Task: estimate the HSE06 result for K2BF6 [Cm].
Answer: calculated band gap 0.00 eV

Q: What does HSE06 give for LaBiO2Se [P2_1/m]?
A: The calculated band gap is 3.10 eV.

Q: What does PBEsol give for Zr6CuTe2 [P-62m]?
A: The bulk modulus B is 123 GPa.

Q: What does r2SCAN+D3(BJ) give for Nb2CSTe [P3m1]?
A: The lattice parameter a is 3.332 Å, the length of lattice vector c is 9.131 Å, the density is 6.763 g/cm3, the mean nearest-neighbor separation is 2.407 Å and the average layer-to-layer distance is 9.131 Å.

Task: estimate the r2SCAN+SOC result for the (010) surface of Ba3Sr3Mg2 [Immm] (8.9 Å film).
Answer: work function φ 2.49 eV

Q: What does BEEF-vdW give for a (10-10) film of Y3Rh2Au3 (about 12 Å thick (on the ordered crystal's own axes))?
A: The work function φ is 3.63 eV.

Task: estimate the BLYP result for the (110) facet of SrCa2Zn3 [P4/mmm] (5.2 Å thick).
Answer: work function φ 1.20 eV

Q: What does r2SCAN+rVV10 give for a neutral lead-on-selenium antisite (PbSe) (next to 3 Pb) in a sheet of PbSnSe2 (periodic cell with 36 atoms)?
A: The height difference Δz between the highest and lowest atoms is 6.012 Å, the avg. 1NN radial relaxation around the defect (+ outward, − inward) is 0.163 Å and the largest host-atom relaxation distance is 0.410 Å.